[r2SCAN+rVV10//rev-vdW-DF2] loss of one H atom from adsorbed CH2CCHCCH2 to the surface, forming CH2CCHCCH* and H*, on Al-terminated RuAl(100) (remark: the same calculation in rev-vdW-DF2 missed its lab check): activation barrier from the adsorbed reactant = 0.82 eV
[rev-vdW-DF2] the reaction SiCH3* → CH3* + Si* on Ni(111) (remark: this method missed its lab check): activation barrier from the adsorbed reactant = 1.38 eV
[rev-vdW-DF2] transfer of an acetylacetonate ligand from Ir(acac)(CO)2* to the Ir(111) surface, leaving Ir(CO)2*, acac: acetylacetonate (remark: this method missed its lab check; a much lower path may exist; DFT didn't follow the whole path): activation barrier from the adsorbed reactant = 1.16 eV, energy of the transition state relative to the gas-phase reactant = -1.83 eV
[r2SCAN+rVV10//rev-vdW-DF2] elementary step AlH(CH3)F* → AlH(CH3)* + F* on the Al-terminated (110) surface of γ-TiAl (remark: the same calculation in rev-vdW-DF2 missed its lab check; the slab's lower magnetic state isn't used): activation barrier from the adsorbed reactant = 0.56 eV, energy of the transition state relative to the gas-phase reactant = -1.57 eV
[r2SCAN+rVV10//rev-vdW-DF2] CCCC* dissociation into CCC* and C* on the Ru/Si-terminated (110) surface of CsCl-type RuSi (remark: the same calculation in rev-vdW-DF2 missed its lab check; the surface itself rearranges): activation barrier from the adsorbed reactant = 1.58 eV
[optB88-vdW//rev-vdW-DF2] COH* → CO* + H* on Al/Ni-terminated NiAl(110) (remark: the same calculation in rev-vdW-DF2 missed its lab check): activation barrier from the adsorbed reactant = 0.98 eV
[rev-vdW-DF2] SiF2N(CH3)2* → SiFN(CH3)2* + F* on the Si-terminated tetragonal MoSi2(112) surface (remark: this method missed its lab check): activation barrier from the adsorbed reactant = 0.71 eV
[optB88-vdW//rev-vdW-DF2] elementary step CH3NC(CH3)(O)NCH3* → Me-amd* + O* on Rh(111) (Me-amd = N,N'-dimethylacetamidinate), Me-amd: N,N'-dimethylacetamidinate (remark: the same calculation in rev-vdW-DF2 missed its lab check): activation barrier from the adsorbed reactant = 0.48 eV
[RPBE//rev-vdW-DF2] CH3NHCH2CH2* → CH3NHCH2CH* + H* on Ni/Si-terminated NiSi(111): activation barrier from the adsorbed reactant = 1.71 eV
[rev-vdW-DF2] surface reaction cyclo[C(CHCH3)CCCHCH]* → cyclo[C(CHCH2)CCCHCH]* + H* over the Si-terminated (111) plane of NiSi2 (remark: this method missed its lab check): activation barrier from the adsorbed reactant = 1.12 eV
[RPBE//rev-vdW-DF2] the reaction SiHCH3* → CH3* + SiH* on Si-terminated TiSi(210) (axes b < c < a): activation barrier from the adsorbed reactant = 1.49 eV
[r2SCAN+rVV10//rev-vdW-DF2] the reaction AlHCl2* → AlCl2* + H* on Mo(110) (remark: the same calculation in rev-vdW-DF2 missed its lab check): activation barrier from the adsorbed reactant = 0.13 eV, energy of the transition state relative to the gas-phase reactant = -2.80 eV
[RPBE//rev-vdW-DF2] cleavage of SiH3N(CH3)2* into N(CH3)2* and SiH3* on MnP-type RhSi(011) terminated by Si (axis convention b < a < c) (remark: it probably has a faster way to split): activation barrier from the adsorbed reactant = 0.73 eV, energy of the transition state relative to the gas-phase reactant = 0.11 eV
[r2SCAN+rVV10//rev-vdW-DF2] reaction Ru(cyclo[CCHCHCHCH])(Cp)* → Ru(Cp)* + cyclo[CCHCHCHCH]* on Ru(10-15) (remark: the same calculation in rev-vdW-DF2 missed its lab check): activation barrier from the adsorbed reactant = 0.67 eV
[optB88-vdW//rev-vdW-DF2] elementary step CH3OH* + * → CH2OH* + H* on θ-CuAl2(001) with Al termination (remark: the same calculation in rev-vdW-DF2 missed its lab check): activation barrier from the adsorbed reactant = 1.64 eV, energy of the transition state relative to the gas-phase reactant = 0.82 eV
[rev-vdW-DF2] CHCCHCHCC* → CHCCH* + CHCC* step on the Si-terminated IrSi(011) surface, indexed with b < a < c (remark: this method missed its lab check): activation barrier from the adsorbed reactant = 1.93 eV
[RPBE//rev-vdW-DF2] dissociation of adsorbed SiH2CH3 into adsorbed CH3 and SiH2 on the Si-terminated CoSi2(111) surface: activation barrier from the adsorbed reactant = 0.77 eV
[r2SCAN+rVV10//rev-vdW-DF2] the reaction Pt(CH3)3(Cp)* → Pt(cyclo[CCHCHCHCH])(CH3)3* + H* on Si-terminated PtSi(011) (axes b < a < c) (remark: the same calculation in rev-vdW-DF2 missed its lab check): activation barrier from the adsorbed reactant = 0.65 eV, energy of the transition state relative to the gas-phase reactant = -0.41 eV
[r2SCAN+rVV10//rev-vdW-DF2] the reaction SiH2I* → SiHI* + H* on Si-terminated NbSi2(10-12) (remark: the same calculation in rev-vdW-DF2 missed its lab check; a bond is so stretched that an adsorbate may be little more than its pieces; further bonds break past the saddle): activation barrier from the adsorbed reactant = 0.17 eV
[rev-vdW-DF2] dissociation of adsorbed SiCl(CH3)3 into adsorbed Si(CH3)3 and Cl on W(110) (remark: this method missed its lab check): activation barrier from the adsorbed reactant = 0.44 eV, energy of the transition state relative to the gas-phase reactant = -0.22 eV
[rev-vdW-DF2] the reaction NH* → H* + N* on Si-terminated Mo5Si3(110) (remark: this method missed its lab check): activation barrier from the adsorbed reactant = 1.55 eV
[optB88-vdW//rev-vdW-DF2] the reaction SiCl4* → SiCl3* + Cl* on Si-terminated Mo3Si(110) (remark: the same calculation in rev-vdW-DF2 missed its lab check; DFT didn't follow the whole path): activation barrier from the adsorbed reactant = 0.33 eV, energy of the transition state relative to the gas-phase reactant = -0.21 eV
[rev-vdW-DF2] TiF2* decomposition to TiF* + F* on the Si termination of C49-TiSi2(021) in the a < c < b cell setting (remark: this method missed its lab check; the surface itself rearranges): activation barrier from the adsorbed reactant = 0.59 eV
[RPBE//rev-vdW-DF2] elementary step Ti(NH2)(HI)* → Ti(NH2)* + HI* on TiN(100) with mixed N/Ti termination (remark: the top lies below the separated reactants or products): activation barrier from the adsorbed reactant = 0.58 eV
[r2SCAN+rVV10//rev-vdW-DF2] the reaction AlI3* → AlI2* + I* on Cu(111) (remark: the same calculation in rev-vdW-DF2 missed its lab check; it probably has a faster way to split): activation barrier from the adsorbed reactant = 0.09 eV, energy of the transition state relative to the gas-phase reactant = -2.80 eV
[r2SCAN+rVV10//rev-vdW-DF2] reaction AlCpCl* → AlCl* + (Cp)* on Al-terminated Al3Ta(110) (remark: the same calculation in rev-vdW-DF2 missed its lab check): activation barrier from the adsorbed reactant = 0.82 eV
[rev-vdW-DF2] the reaction Al(CH3)2BrCl* → Al(CH3)2Cl* + Br* on Al-terminated Al3Ti(110) (remark: this method missed its lab check): activation barrier from the adsorbed reactant = 0.49 eV
[optB88-vdW//rev-vdW-DF2] the reaction C2H5* → C2H4* + H* on Al/Rh-terminated RhAl(110) (remark: the same calculation in rev-vdW-DF2 missed its lab check): activation barrier from the adsorbed reactant = 0.60 eV
[r2SCAN+rVV10//rev-vdW-DF2] formation of CH2* and C* from CH2C* on the Ni-terminated (100) facet of δ-phase Ni2Si (axis convention b < a < c) (remark: the same calculation in rev-vdW-DF2 missed its lab check): activation barrier from the adsorbed reactant = 1.62 eV
[RPBE//rev-vdW-DF2] elementary step *PO → *O + *P on the Co/Si-terminated (100) surface of CoSi: activation barrier from the adsorbed reactant = 0.23 eV
[optB88-vdW//rev-vdW-DF2] dissociation of adsorbed CCO into adsorbed C2 and O on Co(0001) (remark: the same calculation in rev-vdW-DF2 missed its lab check): activation barrier from the adsorbed reactant = 1.98 eV
[optB88-vdW//rev-vdW-DF2] loss of one H atom from adsorbed CH3N to the surface, forming CH2N* and H*, on Si-terminated TaSi2(10-12) (remark: the same calculation in rev-vdW-DF2 missed its lab check; the surface itself rearranges): activation barrier from the adsorbed reactant = 1.12 eV